Computed values

Hf₂MoAu in No. 225; HSE06; softest optical mode frequency at q = 0 (negative if unstable): 121.7 cm^-1
CdSnSe in P3m1; HSE06; V/N: 26.2 A^3/atom
ZnSiN₂ (zinc silicon nitride) in No. 122, P = 10 GPa; r2SCAN; a: 4.382 Å; length of lattice vector c: 8.186 Å; theoretical density: 5.133 g cm⁻³; avg. NN distance rNN: 1.797 Å; shortest bond length from N to its first coordination sphere: 1.726 Å; maximum first-shell N–neighbour separation r_max: 1.726 Å
CaPtWO₆ in No. 149; PBEsol; V/N: 12.9 A^3/atom